DFT results

With r²SCAN molecular dynamics, we obtain for the recoil ejection of H from the surface of β-Si3N4(0001) with 6.0 Cl and 6.0 NH per nm² (kick along the outward normal to the H atom, which has 1 H-N bond to the surface and lies 1.01 Å below the highest atom, 1.50 nm² cell at 0 K, one trajectory after a recoil of 5.4 eV) an out-of-plane kinetic energy of the hydrogen atom at 1.81 fs of 3.29 eV, an out-of-plane kinetic energy of the hydrogen atom at 4.44 fs of 1.03 eV, an out-of-plane kinetic energy of the hydrogen atom at 10.61 fs of 0.15 eV, an out-of-plane kinetic energy of the hydrogen atom at 20.3 fs of 0.15 eV, an out-of-plane kinetic energy of the hydrogen atom at 28.58 fs of 0.22 eV and an out-of-plane kinetic energy of the hydrogen atom at 36.31 fs of 0.26 eV.
With r²SCAN molecular dynamics, we obtain for the recoil ejection of H from the surface of HF-treated Si(111) (starting termination of one H per top Si, uptake of 2.6 HF per nm²) (kick along the outward normal to the H atom, which has 1 H-Si bond to the surface and lies 1.44 Å below the highest atom, 1.15 nm² cell at 0 K, one trajectory after a recoil of 3.88 eV) an out-of-plane kinetic energy of the hydrogen atom at 2.07 fs of 2.82 eV, an out-of-plane kinetic energy of the hydrogen atom at 4.73 fs of 1.36 eV, an out-of-plane kinetic energy of the hydrogen atom at 8.63 fs of 0.59 eV and an out-of-plane kinetic energy of the hydrogen atom at 14.07 fs of 0.29 eV.
Calculations on the recoil ejection of H from the surface of Si0.5Ge0.5(100)-(2×1), with one H on each dimer atom, then modified (added HF: 0.8 per nm²) (kick along the outward normal to the H atom, which has 1 H-Ge bond to the surface and is outermost, 1.22 nm² cell at 0 K, one trajectory after a recoil of 3.333 eV) with r²SCAN molecular dynamics yield an out-of-plane kinetic energy of the hydrogen atom at 2.26 fs of 2.30 eV, an out-of-plane kinetic energy of the hydrogen atom at 5.26 fs of 1.01 eV, an out-of-plane kinetic energy of the hydrogen atom at 9.73 fs of 0.46 eV and an out-of-plane kinetic energy of the hydrogen atom at 16.03 fs of 0.23 eV.